DFT results

Crystal; Symmetry; Case; Functional; Remark; Result
tetragonal Zr₂AgCu; P4/mmm; -; AM05; without LO-TO splitting; highest Γ-point phonon frequency 203 1/cm
CsKHgF6; P3m1; -; r²SCAN; -; "density 5.081 g/cm³; average nearest-neighbor distance 2.274 Å; cell parameter a 6.123 Å"
orthorhombic Cu₅As; Cmmm; -; GGA-PBEsol; -; Debye temperature derived from elastic moduli 330.9 K
hexagonal Mg₂ZnO₃; P6̄m2; (0001)-plane biaxial strain: +2%; M06; -; calculated direct band gap 4.917 eV
trigonal AlB₇N₈; P3m1; (0001)-plane biaxial strain: -1%; HSE; -; calculated direct band gap 5.976 eV
monoclinic Y₆In₂GaP₃; C2/m; (010)-plane biaxial strain: +0.5%; GGA-PBEsol; -; "near-Fermi-level density of states (DOS, window half-width ≈ 0.4 eV) 0.498 states/eV per atom; strain energy E_s 0.526 meV atom⁻¹; mean biaxial stress (tension positive) 0.624 GPa"
monoclinic K₂AlInO₄; P2/m; -; MACE-MPA-0+D3(BJ) (machine-learned potential); without LO-TO splitting; highest Γ-point phonon frequency 545 1/cm
rhombohedral Sr₅Mg; R32; -; MS-B86bl; doubtful: the average over energy may be far from the value at the Fermi level itself, and can even change the other way; near-Fermi-level density of states (DOS, window half-width ≈ 0.2 eV) 1.181 states/eV per atom
tetragonal LiAuCl₂; I4̄2d; -; GGA-PBEsol; doubtful; "one-third of the trace of the high-frequency dielectric tensor 4.048; direction-averaged n(0) 2.012"
P-Ti₃AlC; -; (001)-plane biaxial strain: -1.2%; GGA-PBEsol; -; lowest q = 0 optical phonon frequency ν_opt (minus sign if imaginary) 226.0 1/cm
tetragonal CuTlI₄; I4̄; -; TPSSh; -; calculated band gap E_g 1.05 eV
tetragonal InGaAsSb; P4̄m2; -; PET-OMat-S (machine-learned potential); -; lowest q = 0 optical phonon frequency ν_opt (minus sign if imaginary) 41.61 1/cm
CuAl3N2S2; P-4m2; -; GGA-PBEsol; doubtful; static k value 10.0
hexagonal AuPd; P6̄m2; -; r²SCAN; -; "in-plane ρλ product 7.678 10⁻¹⁶ Ω m²; ρλ along the c-axis 17.82 10⁻¹⁶ Ω m²"
trigonal KRhSe₂; P3̄m1; -; HSE; -; effective mass of electrons 0.35 m₀
tetragonal LaBiO₂Se; I4mm; -; GGA-PBEsol; -; lowest q = 0 optical phonon frequency ν_opt (minus sign if imaginary) 65.50 1/cm